DFT results

tetragonal LaSb2O4I in P4/mmm, #123 by DD-r2SCANH+SOC -> calculated lowest direct bandgap 1.722 eV
tetragonal MgY2GeN4 in I-42m, #121 by GW (G₀W₀@HSE06) -> calculated lowest direct bandgap 3.396 eV
cubic RbLiSeO4 in F-43m, #216, constrained to the CsLiSeO4 lattice by HSE06 -> calculated lowest direct bandgap 5.865 eV
monoclinic Al4S4TeSe in Cm, #8, -4.5% (100) biaxial strain, out-of-plane dimension fixed by rVV10 -> calculated lowest direct bandgap 0.969 eV
AgAlSO5 in C2/c by PBEsol -> calculated lowest direct bandgap 2.618 eV
CeSnO4 in P4/mmm, -4.5% biaxial strain in the (001) plane by HSE06 -> calculated lowest direct bandgap 2.490 eV, total energy per atom referenced to zero strain 81.83 meV/atom, avg. in-plane stress (+ = tension) -25.76 GPa
MgMoN2 in P63/mmc, +1.5% biaxial strain in the (10-10) plane by HSE06 -> calculated lowest direct bandgap 2.362 eV, total energy per atom referenced to zero strain 7.947 meV/atom, avg. in-plane stress (+ = tension) 8.702 GPa
Ga3P2As in I-4m2, -2% biaxial strain in the (001) plane by LDA -> calculated lowest direct bandgap 1.202 eV
Sn2S3Se in P-1 by PBE0 -> calculated lowest direct bandgap 2.383 eV
cubic K2NaAs in F-43m, #216 by PBEsol -> calculated lowest direct bandgap 0.606 eV
trigonal K2ThBr6 in P-31m, #162 by MS0 -> calculated lowest direct bandgap 4.514 eV
monoclinic MgH4O2I2 in C2/m, #12 by OFR2 -> calculated lowest direct bandgap 4.182 eV
CsRbK2Cd4As4 in C2/m by HSE06 -> calculated lowest direct bandgap 0.500 eV
Sr2HgO2Cl2 in C2/m by HSE06 -> calculated lowest direct bandgap 5.368 eV
rhombohedral Zn2ZrTiO6 in R3, #146 by HSE06 -> calculated lowest direct bandgap 5.032 eV
tetragonal Al4NAs2Sb in I-4, #82 by HSE06 -> calculated lowest direct bandgap 0.834 eV